wurtzite GaN (P63mc), Cd on Ga's site next to In on Ga's site, charge +1, spin 1, about C1 symmetry, nucleus: Ga with 4 N at 1.93 to 1.94 Å, 3.89 Å from the atom with the most spin by r2SCAN on HSE06 geometries (remark: the sign means little, as η is near 1) => nuclear quadrupole coupling constant (NQCC) of gallium-69 5.17 MHz
β-Ga2O3 (C2/m), Cl on O's site next to N on O's site, charge +1, spin 1/2, on the O site with 3 Ga at a mean 1.91 Å and the O site with 3 Ga at a mean 1.87 Å, about C1 symmetry, nucleus: Ga with 4 O at 1.82 to 1.88 Å, 3.4 Å from the atom with the most spin by r2SCAN on HSE06 geometries => nuclear quadrupole coupling constant (NQCC) of gallium-69 17.6 MHz, ∫(ρ↑ − ρ↓) dV over the atom's Voronoi cell -0.001 electrons